When the gas-phase dissociative electron attachment e⁻ + GaMe2(tBu) → GaMe2⁻ + tBu is calculated with r2SCAN-D4//ωB97X-D3(BJ) (remark: not checked against measurements), the minimum energy thermochemically required for the reaction at 0 K is 1.54 eV. When the gas-phase dissociative ionization e⁻ + Hacnac → CH3NHC(CH)CH3⁺ (rearranged) + CH3CO + 2 e⁻ (parent molecule: 4-methylamino-3-penten-2-one) is calculated with B2GP-PLYP-D3(BJ)//ωB97X-D3(BJ) (remark: this method's mean absolute error is over its lab check's limit), the minimum energy thermochemically required for the reaction at 0 K is 9.25 eV. We ran PBE0-D3(BJ)//ωB97X-D3(BJ) on the gas-phase EI fragmentation pathway TaOCl$_2$ + e⁻ → TaCl$_2$ + O⁺ + 2e⁻ (remark: not checked against measurements; a ground state's spin is unsure) and found that its minimum energy thermochemically required for the reaction at 0 K is 21.73 eV. We ran B2GP-PLYP-D3(BJ)//ωB97X-D3(BJ) on the electron-impact fragmentation of Ni(CO)(PH$_3$) gas into the anion Ni(CO)⁻ and the cation PH$_3$⁺ (remark: not checked against measurements) and found that its minimum energy thermochemically required for the reaction at 0 K is 10.69 eV. We ran PBE0-D3(BJ)//ωB97X-D3(BJ) on the gas-phase dissociative ionization e⁻ + IrMeCl2 → IrCl2 + CH3⁺ + 2 e⁻ (remark: not checked against measurements) and found that its minimum energy thermochemically required for the reaction at 0 K is 12.37 eV. When the electron-impact fragmentation of InH$_2$(OH$_2$) gas into the anion InH$_2$⁻ and the cation H$_2$O⁺ is calculated with ωB97M-V//ωB97X-D3(BJ) (remark: not checked against measurements), the minimum energy thermochemically required for the reaction at 0 K is 11.47 eV. When the gas-phase dissociative ionization e⁻ + GaMe2(OSiMe3) → GaMe2⁺ + OSiMe3 + 2 e⁻ is calculated with PBE0-D3(BJ)//ωB97X-D3(BJ) (remark: not checked against measurements), the minimum energy thermochemically required for the reaction at 0 K is 10.58 eV. We ran ωB97M-V//ωB97X-D3(BJ) on the reaction PdOF(g) + e⁻ → PdF(g) + O⁻(g) (remark: not checked against measurements; unsure, as CCSD(T) disagrees) and found that its minimum energy thermochemically required for the reaction at 0 K is 1.04 eV.